{"compound": "Ca0.5Ba0.5WO4", "space_group": "C2/c", "system": "random solid solution", "method": "r²SCAN", "volume per atom [A^3/atom]": 14.9}